DFT results

Q: What does HSE06 + transition-state theory with a kT/h prefactor give for a Si dangling bond (backed by three Si) near the interface of HfO2 on Si(001) (0.7 Å into the Si from interface 2, the lower (001) face of Si against HfO2, total charge 0, reaction: Si-H → bare Si + H on a nearby anion) (remark: one path at one site in one model; the atom ends bonded to another, not bare; this method missed its lab check)?
A: The decadic logarithm of the ZPVE-corrected rate constant of the reverse reaction in s⁻¹ at 125 °C is 2.8 and the decadic logarithm of the ZPVE-corrected rate constant of the reverse reaction in s⁻¹ at 400 °C is 7.2.

Task: estimate the r2SCAN+rVV10 + transition-state theory with a kT/h prefactor result for a Si DB backed by three O atoms near the Si0.75Ge0.25(110)/SiO2 interface, Si0.75Ge0.25 strained to Si (4.3 Å into the amorphous SiO2 from interface 2, total charge 0, reaction: Si-H + HCl → Si-Cl + H2) (remark: one path at one site in one model; not checked against measurements).
Answer: decadic logarithm of the ZPVE-corrected rate constant of the reverse reaction in s⁻¹ at 125 °C -19.0 and decadic logarithm of the ZPVE-corrected rate constant of the reverse reaction in s⁻¹ at 400 °C -5.7

Task: estimate the r2SCAN + transition-state theory with a kT/h prefactor result for a Si DB backed by three Si atoms near the Si(001)/Al2O3 interface (0.5 Å into the Si from interface 2, the lower (001) face of Si against Al2O3, total charge 0, reaction: among the atoms of Si-Cl + H2O, a step that breaks Si-Cl, Al-O and O-H and forms Si-O, Al-Cl and O-H) (remark: one path at one site in one model; a more direct path may be much lower; the products have a lower arrangement; not checked against measurements).
Answer: decadic logarithm of the ZPVE-corrected rate constant of the reverse reaction in s⁻¹ at 125 °C -0.3 and decadic logarithm of the ZPVE-corrected rate constant of the reverse reaction in s⁻¹ at 400 °C 5.3

Task: estimate the HISS + transition-state theory with a kT/h prefactor result for a host oxygen atom close to the GeO2/Ge(001) interface (0.6 Å into the amorphous GeO2 from interface 1, total charge +1, reaction: H in a bond of the channel → H on the interface's O) (remark: one path at one site in one model; an end point may not be fully relaxed; more than one step, with one saddle converged; not checked against measurements).
Answer: decadic logarithm of the ZPVE-corrected rate constant of the reverse reaction in s⁻¹ at 125 °C -14.2 and decadic logarithm of the ZPVE-corrected rate constant of the reverse reaction in s⁻¹ at 400 °C -2.9

Q: What does HSE06 + transition-state theory with a kT/h prefactor give for a Si dangling bond (backed by two Si and one Ge, a centre of the Pb family) near the interface of SiO2/Si0.5Ge0.5(001) strained to Si (0.9 Å into the Si0.5Ge0.5 from interface 1, total charge -1, reaction: Si-H + H in a bond of the channel → bare Si + H2) (remark: one path at one site in one model; the bonds that change differ from those named; the products have a lower arrangement; this method missed its lab check)?
A: The decadic logarithm of the ZPVE-corrected rate constant of the reverse reaction in s⁻¹ at 125 °C is 4.1 and the decadic logarithm of the ZPVE-corrected rate constant of the reverse reaction in s⁻¹ at 400 °C is 7.9.

Q: What does r2SCAN + transition-state theory with a kT/h prefactor give for an ordinary bond between two As atoms in the near-interface region of Al2O3 on (001)-oriented, As-terminated GaAs (1.5 Å into the GaAs from interface 2, the lower As-terminated (001) face of GaAs against Al2O3, total charge +1, reaction: among the atoms of As-H-As, a step that breaks As-H, As-As and O-Al and forms As-As, As-Al and O-H) (remark: one path at one site in one model; a more direct path may be much lower; an end point may not be fully relaxed; more than one step, with one saddle converged; the products have a lower arrangement; not checked against measurements)?
A: The decadic logarithm of the ZPVE-corrected rate constant of the reverse reaction in s⁻¹ at 125 °C is 9.8 and the decadic logarithm of the ZPVE-corrected rate constant of the reverse reaction in s⁻¹ at 400 °C is 11.3.

Task: estimate the r2SCAN+rVV10 + transition-state theory with a kT/h prefactor result for a Si dangling bond (backed by one Ge, one O and one Si) near the interface of HfO2/SiO2 on Si0.75Ge0.25(001) strained to Si (0.6 Å into the Si0.75Ge0.25 from interface 1, the upper (001) face of Si0.75Ge0.25 against SiO2, total charge 0, reaction: Si• + H2O → Si-OH + H) (remark: one path at one site in one model; the released atom ends up bonded, not free; an end point may not be fully relaxed; the products have a lower arrangement; not checked against measurements).
Answer: decadic logarithm of the ZPVE-corrected rate constant of the reverse reaction in s⁻¹ at 125 °C 6.0 and decadic logarithm of the ZPVE-corrected rate constant of the reverse reaction in s⁻¹ at 400 °C 9.1

Q: What does HSE06 + transition-state theory with a kT/h prefactor give for O vacancy near the amorphous La2O3/amorphous SiO2 interface (5.9 Å into the amorphous SiO2 from interface 1, total charge +1, reaction: Si-H-Si → Si-Si + H on a nearby anion) (remark: one path at one site in one model; the products have a lower arrangement; not checked against measurements)?
A: The decadic logarithm of the ZPVE-corrected rate constant of the reverse reaction in s⁻¹ at 125 °C is -0.9 and the decadic logarithm of the ZPVE-corrected rate constant of the reverse reaction in s⁻¹ at 400 °C is 4.9.

Task: estimate the HISS + transition-state theory with a kT/h prefactor result for a Ga DB backed by three As atoms near the GaAs(110)/HfO2 interface (1.0 Å into the GaAs from interface 1, the upper (110) face of GaAs against HfO2, total charge +1, reaction: Ga-H → bare Ga + H in a nearby bond) (remark: one path at one site in one model; the bonds that change differ from those named; not checked against measurements).
Answer: decadic logarithm of the ZPVE-corrected rate constant of the reverse reaction in s⁻¹ at 125 °C 9.7 and decadic logarithm of the ZPVE-corrected rate constant of the reverse reaction in s⁻¹ at 400 °C 11.2

Q: What does RPBE + transition-state theory with a kT/h prefactor give for a Si dangling bond (backed by one Ge, one O and one Si) near the interface of HfO2/SiO2 on Si0.5Ge0.5(001) strained to Si (0.4 Å into the Si0.5Ge0.5 from interface 4, the lower (001) face of Si0.5Ge0.5 against SiO2, total charge 0, reaction: Si-H + H′2 → Si-H′ + HH′) (remark: one path at one site in one model; the products have a lower arrangement; the same calculation in HSE06 missed its lab check)?
A: The decadic logarithm of the ZPVE-corrected rate constant of the reverse reaction in s⁻¹ at 125 °C is -6.7 and the decadic logarithm of the ZPVE-corrected rate constant of the reverse reaction in s⁻¹ at 400 °C is 1.6.

Task: estimate the RPBE + transition-state theory with a kT/h prefactor result for oxygen vacancy near the interface of germanium (001) with SiO2 (0.5 Å into the amorphous SiO2 from interface 1, total charge 0, reaction: Si-Ge + H2 → Si-H + H-Ge) (remark: one path at one site in one model; an end point may not be fully relaxed; may include a change elsewhere in the stack; more than one step, with one saddle converged; not checked against measurements).
Answer: decadic logarithm of the ZPVE-corrected rate constant of the reverse reaction in s⁻¹ at 125 °C -4.3 and decadic logarithm of the ZPVE-corrected rate constant of the reverse reaction in s⁻¹ at 400 °C 3.0

Task: estimate the RPBE + transition-state theory with a kT/h prefactor result for oxygen vacancy near the interface of silicon (001) with Si4O5N2 (4.7 Å into the amorphous Si4O5N2 from interface 1, total charge 0, reaction: among the atoms of Si-Si + HF, a step that breaks F-H and forms Si-H and Si-F) (remark: one path at one site in one model; a more direct path may be much lower; may include a change elsewhere in the stack; the products have a lower arrangement; no saddle lies above both ends; not checked against measurements).
Answer: decadic logarithm of the ZPVE-corrected rate constant of the reverse reaction in s⁻¹ at 125 °C -32.1 and decadic logarithm of the ZPVE-corrected rate constant of the reverse reaction in s⁻¹ at 400 °C -13.5

Q: What does HSE06 + transition-state theory with a kT/h prefactor give for near-interface trivalent germanium (two Ge back bonds, one O back bond), Al2O3 on Ge(001) (0.3 Å into the Ge from interface 2, the lower (001) face of Ge against Al2O3, total charge 0, reaction: Ge-H + HF → Ge-F + H2) (remark: one path at one site in one model; the products have a lower arrangement; not checked against measurements)?
A: The decadic logarithm of the ZPVE-corrected rate constant of the reverse reaction in s⁻¹ at 125 °C is 5.3 and the decadic logarithm of the ZPVE-corrected rate constant of the reverse reaction in s⁻¹ at 400 °C is 8.7.

Q: What does RPBE + transition-state theory with a kT/h prefactor give for a regular In-O bond near the interface of Al2O3 on cation-terminated In0.5Ga0.5As(001) (0.5 Å into the amorphous Al2O3 from interface 1, the upper cation-terminated (001) face of In0.5Ga0.5As against Al2O3, total charge 0, reaction: among the atoms of In-O + HF, a step that breaks In-O and F-H and forms O-H) (remark: one path at one site in one model; a more direct path may be much lower; not checked against measurements)?
A: The decadic logarithm of the ZPVE-corrected rate constant of the reverse reaction in s⁻¹ at 125 °C is -0.5 and the decadic logarithm of the ZPVE-corrected rate constant of the reverse reaction in s⁻¹ at 400 °C is 5.2.

Q: What does RPBE + transition-state theory with a kT/h prefactor give for model 3 of the hollow-site C adatom (Si3≡C•) near the polar-face SiO2/4H-SiC interface (0.5 Å into the amorphous SiO2 from interface 1, the Si face, (0001), of 4H-SiC against SiO2, total charge 0, reaction: C• + H2 → C-H + H) (remark: one path at one site in one model; the products have a lower arrangement; no saddle lies above both ends; the same calculation in HSE06 missed its lab check)?
A: The decadic logarithm of the ZPVE-corrected rate constant of the reverse reaction in s⁻¹ at 125 °C is 10.4 and the decadic logarithm of the ZPVE-corrected rate constant of the reverse reaction in s⁻¹ at 400 °C is 11.6.

Task: estimate the r2SCAN + transition-state theory with a kT/h prefactor result for a Si DB backed by three Si atoms near the Si(001)/SiO2 interface (0.7 Å into the Si from interface 2, total charge 0, reaction: Si-H → bare Si + H in a nearby bond) (remark: one path at one site in one model; the products have a lower arrangement; the same calculation in HSE06 missed its lab check).
Answer: decadic logarithm of the ZPVE-corrected rate constant of the reverse reaction in s⁻¹ at 125 °C 10.2 and decadic logarithm of the ZPVE-corrected rate constant of the reverse reaction in s⁻¹ at 400 °C 11.6